Simulation summary

formation of Mo((CH3)3CN)* and CH3C(CH2)(CH3)N* from the adsorbed Mo(CH3C(CH2)(CH3)N)((CH3)3CN) complex on Mo(110) / harmonic transition-state theory on r2SCAN+rVV10//rev-vdW-DF2 (remark: the same calculation in rev-vdW-DF2 missed its lab check on barriers; a bond is so stretched that an adsorbate may be little more than its pieces; a ligand is bound by another atom than usual; the saddle has no imaginary mode on a rigid slab; the barrier may be too low, as DFT didn't follow the whole path) / log10 of the backward rate constant in site⁻¹ s⁻¹ at 300 °C and unit coverages: 5.9